{"formula": "AlGaN (Al content 18.75%)/AlGaN (Al content 75%) interface, strained to Al0.75Ga0.25N (0001)", "xc": "HSE06 + spin-orbit coupling", "remark": "this method failed a lab check: barrier for holes", "valence band offset ΔEv (positive if lower in the second layer) [eV]": 0.516}
{"formula": "Al0.8125Ga0.1875As0.3125P0.6875/Ge interface, strained to Ge (110)", "xc": "HSE06 + spin-orbit coupling", "valence band offset ΔEv (positive if lower in the second layer) [eV]": -1.35, "calculated band gap of the first layer [eV]": 1.98, "calculated band gap of the second layer [eV]": 0.716}
{"formula": "β-Al0.75In0.25GaO3/β-Al1.5In0.5O3 on β-Al0.75In0.25GaO3(−201)", "xc": "a dielectric-dependent hybrid + spin-orbit coupling", "remark": "this method failed a lab check: barrier for holes", "valence band offset ΔEv (positive if lower in the second layer) [eV]": 0.102}
{"formula": "β-(Al0.125Ga0.875)2O3/β-(Al0.75In0.25)2O3 interface, strained to β-(Al0.125Ga0.875)2O3 (−201)", "xc": "a dielectric-dependent hybrid + spin-orbit coupling", "remark": "this method failed a lab check: barrier for holes", "valence band offset ΔEv (positive if lower in the second layer) [eV]": 0.0110}
{"formula": "In0.375Al0.625As0.75P0.25/In0.5Al0.5As0.3125P0.6875 interface, strained to InP (001)", "xc": "HSE06 + spin-orbit coupling", "valence band offset ΔEv (positive if lower in the second layer) [eV]": 0.118, "calculated band gap of the first layer [eV]": 1.75}
{"formula": "β-(Al0.375Ga0.625)2O3/β-(Al0.625Ga0.375)2O3 interface, strained to β-Al0.25Ga1.75O3 (−201)", "xc": "a dielectric-dependent hybrid + spin-orbit coupling", "remark": "this method failed a lab check: barrier for holes", "valence band offset ΔEv (positive if lower in the second layer) [eV]": 0.159}
{"formula": "β-(Al0.125Ga0.875)2O3/β-(Al0.625Ga0.375)2O3 interface, strained to β-(Al0.625Ga0.375)2O3 (001)", "xc": "a dielectric-dependent hybrid + spin-orbit coupling", "remark": "this method failed a lab check: barrier for holes", "valence band offset ΔEv (positive if lower in the second layer) [eV]": 0.173}
{"formula": "InGaAs (In content 81.25%)/In0.1875Al0.8125As0.5Sb0.5 interface, strained to In0.75Al0.25As (001)", "xc": "HSE06 + spin-orbit coupling", "valence band offset ΔEv (positive if lower in the second layer) [eV]": 0.0119, "calculated band gap of the first layer [eV]": 0.406}
{"formula": "AgTaO3/CaSnO3 interface, strained to GdScO3 (001)", "xc": "a dielectric-dependent hybrid + spin-orbit coupling", "valence band offset ΔEv (positive if lower in the second layer) [eV]": 1.32, "calculated band gap of the first layer [eV]": 3.28, "calculated band gap of the second layer [eV]": 4.95}
{"formula": "Ge/Hg0.25Zn0.75S0.5Te0.5 interface, strained to GaAs0.8125Sb0.1875 (110)", "xc": "HSE06 + spin-orbit coupling", "valence band offset ΔEv (positive if lower in the second layer) [eV]": 0.856, "calculated band gap of the first layer [eV]": 0.429, "calculated band gap of the second layer [eV]": 1.54}
{"formula": "β-(Al0.125Ga0.875)2O3/β-(Al0.75Ga0.25)2O3 interface, strained to β-Al1.25Ga0.75O3 (−201)", "xc": "a dielectric-dependent hybrid + spin-orbit coupling", "remark": "this method failed a lab check: barrier for holes", "valence band offset ΔEv (positive if lower in the second layer) [eV]": 0.381}
{"formula": "SiGe (Ge content 90.625%)/GaAsSb (Sb content 25%) interface, strained to In0.125Ga0.875As (110)", "xc": "HSE06 + spin-orbit coupling", "valence band offset ΔEv (positive if lower in the second layer) [eV]": 0.240, "calculated band gap of the first layer [eV]": 0.564, "calculated band gap of the second layer [eV]": 0.928}